formula & symmetry & system & theory & mean outward relaxation of the nearest neighbours around the defect [angstrom] & maximum host-atom displacement Δr_max [angstrom] \\
\hline
rhombohedral SnPbSi6 & R3m, #160 & neutral lead vacancy (V(Pb)), 32-atom cell & GGA-PBE & -0.570 & 1.366 \\
Ba3ZrHf2O9 & P4/mmm & neutral Hf vacancy, 30-atom cell & GGA-PBEsol & 0.078 & 0.151 \\
TaWS4 & P-6m2 & neutral W vacancy, 24-atom cell & rev-vdW-DF2 & 0.044 & 0.086 \\
rhombohedral InGaO3 & R3c, #161 & neutral antisite indium on the gallium sublattice (In(Ga)), 40-atom cell & r²SCAN & 0.116 & 0.147 \\
MgHgI4 & P21/m & neutral Mg vacancy, 24-atom cell & PBE+D3(BJ) & -0.265 & 1.681 \\
tetragonal MgCr2O4 & I4_1/amd, #141 & neutral chromium vacancy (V(Cr)), 28-atom cell & r²SCAN & 0.175 & 0.251 \\
monoclinic Pb4S2SeTe & P2/m, #10 & neutral antisite tellurium on the selenium sublattice (Te(Se)), 32-atom cell & GGA-PBE & 0.090 & 0.092 \\
rhombohedral Ge9Si & R3m, #160 & neutral germanium vacancy (V(Ge)) (site 5 of 9), 40-atom cell & GGA-PBEsol & -0.402 & 0.688 \\
rhombohedral Ba2LaTaO6 & R-3, #148 & neutral oxygen vacancy (V(O)), 30-atom cell & GGA-PBEsol & 0.029 & 0.135 \\
AuAg3Cu8Sn4 & Cm & neutral Au-on-Ag antisite (next to 2 Ag, 1 Au, 5 Cu and 4 Sn), 32-atom cell & r²SCAN & 0.010 & 0.118 \\
Sc3In2N5 & C2/m & neutral N vacancy (site 1 of 3), 30-atom cell & GGA-PBEsol & 0.048 & 0.149 \\
orthorhombic Pd2Zn & Pnma, #62 & neutral antisite zinc on the palladium sublattice (Zn(Pd)) (site 1 of 2), 24-atom cell & GGA-PBE & -0.013 & 0.146 \\
WC-type NbN & - & neutral niobium vacancy (V(Nb)), 36-atom cell & r²SCAN & 0.112 & 0.164 \\
rhombohedral Cd5Zn2SSe6 & R3m, #160 & neutral antisite cadmium on the zinc sublattice (Cd(Zn)) (site 2 of 2), 42-atom cell & r²SCAN & 0.154 & 0.162 \\
tetragonal Y3Si2F & P-4m2, #115 & neutral silicon vacancy (V(Si)), 24-atom cell & GGA-PBEsol & -0.117 & 0.838 \\
monoclinic ZrTi4N5 & C2/m, #12 & neutral antisite zirconium on the titanium sublattice (Zr(Ti)) (site 1 of 2), 30-atom cell & r²SCAN & 0.056 & 0.064 \\
Ti3IrSi4 & Pm & neutral Ti vacancy (site 2 of 3), 32-atom cell & r²SCAN & -0.110 & 0.162 \\
monoclinic ScGa3Al2N6 & Cm, #8 & neutral aluminum vacancy (V(Al)) (site 1 of 2), 36-atom cell & r²SCAN & 0.239 & 0.265 \\
Nb7MoN8 & Pmm2 & neutral Nb vacancy (site 5 of 5), 32-atom cell & r²SCAN & 0.044 & 0.073 \\
monoclinic Na6SnWO8 & P2, #3 & neutral antisite tin on the sodium sublattice (Sn(Na)) (site 1 of 6), 32-atom cell & GGA-PBEsol & -0.049 & 0.184 \\
trigonal Na3Cl2I & P-3m1, #164 & neutral sodium vacancy (V(Na)) (next to 3 Cl and 3 I), 24-atom cell & GGA-PBE & 0.060 & 0.159 \\
trigonal Ga4Te3S & P3m1, #156 & neutral antisite sulfur on the tellurium sublattice (S(Te)) (site 3 of 3), under -2% of biaxial strain in the (0001) plane, 32-atom cell & PBE+D3(BJ) & -0.092 & 0.095 \\
rhombohedral GaAl3O6 & R3, #146 & neutral oxygen vacancy (V(O)) (site 1 of 2), 40-atom cell & DFT-LDA & -0.069 & 0.500 \\
orthorhombic RbAuSe & Cmcm, #63 & neutral gold vacancy (V(Au)), under +1.5% of biaxial strain in the (001) plane, 24-atom cell & GGA-PBEsol & 0.143 & 0.349 \\
Ge2SbGaTe5 & P3m1 & neutral Sb vacancy, 36-atom cell & rev-vdW-DF2 & -0.044 & 0.262 \\
monoclinic GeSn3 & P2/m, #10 & neutral germanium vacancy (V(Ge)), 32-atom cell & DFT-LDA & -0.521 & 2.100 \\
half-Heusler LuNiSb & - & neutral antisite antimony on the nickel sublattice (Sb(Ni)), 24-atom cell & r²SCAN & 0.239 & 0.300 \\
orthorhombic K2CuAs & Cmcm, #63 & neutral arsenic vacancy (V(As)), 32-atom cell & GGA-PBE & -0.046 & 0.322 \\
LiMgN & Pnma & neutral Li vacancy, 24-atom cell & GGA-PBEsol & -0.082 & 0.430 \\
ZrTe2 & P-3m1 & neutral Te vacancy, 27-atom cell & PBE+D3(BJ) & 0.263 & 0.267 \\
rhombohedral RbBe2BO3F2 & R32, #155 & neutral beryllium vacancy (V(Be)), 36-atom cell & r²SCAN & 0.110 & 0.348 \\
Ir2PdCuB2 & Cc & neutral Cu-on-B antisite (next to 1 Cu, 4 Ir and 2 Pd), 24-atom cell & GGA-PBE & 0.154 & 0.317 \\